Computed values

With DFT-HSE06, we obtain for TlCuMnS2 [I-4m2] a calculated lowest direct bandgap of 2.14 eV. Experiment gives ScP (Fm-3m) a band gap of 1.1 eV. With DFT-r2SCAN, we obtain for rock-salt scandium phosphide [Fm-3m] a calculated Eg of 0.0 eV. Calculations on the α-dicobalt silicide (210) surface with DFT-r2SCAN yield a workfunction of 4.8 eV. With r2SCAN+rVV10, we obtain for NH4Ni(HCO2)3 [P63] a heat of formation of -0.9 eV/atom. With DFT-HSE06, we obtain for BeHg3Te4 [P-43m] a bulk modulus calculated with the HSE06 hybrid functional of 45 GPa, a shear modulus calculated with the HSE06 hybrid functional of 20 GPa and a Young's modulus E from the HSE06 hybrid functional of 52 GPa. In the lab, In2TiO5 (Pnma) shows a density of 6.28 g/cm³. Calculations on indium titanate [Pnma] with DFT-r2SCAN yield a density of 6.23 g cm⁻³, a signed distance to the hull of all other phases (positive above) of 0 meV/atom and a cohesive energy (E_coh) of 5.36 eV/atom. With r2SCAN+rVV10, we obtain for the (001) surface of InAsSe [Pnma] a valence band maximum below the vacuum level of 5.4 eV. Calculations on Lu2Mo4O15 [P21/c] with DFT-r2SCAN yield an incompressibility of 51 GPa. With r2SCAN+rVV10, we obtain for Sn3SrTe4 [R-3m] a shear modulus of elasticity of 28 GPa and an elastic modulus of 68 GPa. With DFT-HSE06, we obtain for ordered Sc0.25Al0.75N [Cm] a calculated lowest direct bandgap of 5.09 eV. With diffusion Monte Carlo on cohesion (with LDA's fixed nodes), we obtain for BeF4KLi [P63] an atomisation energy per atom calculated with diffusion QMC of 4.72 eV/atom. With DFT-r2SCAN, we obtain for GaMnNi3 [Immm] a heat of formation of -0.3 eV/atom.